Simulation summary

Task: estimate the HSEsol result for a Co3Si(1 0 0) slab (Pmmn, orthorhombic) (7.9 Å thick film) (remark: doubtful: it includes the strain energy of another functional's geometry).
Answer: surface energy 1.41 J m⁻²

Task: estimate the DFT (LDA) result for the (100) surface of ZrTiPd (P4/nmm) (7.9 Å film) (remark: doubtful: it includes the strain energy of another functional's geometry).
Answer: surface energy 2.24 J m⁻²

Task: estimate the r²SCAN+SOC result for a Mg3Y2Au4(0001) slab (P-3m1, trigonal) (9.5 Å thick film) (remark: doubtful: it includes the strain energy of another functional's geometry).
Answer: surface energy 0.75 J m⁻²

Q: What does MEAM (force field) give for a Co4Pd(11-20) slab (R-3m, rhombohedral) (8.9 Å thick film)?
A: The surface energy is 2.06 J m⁻².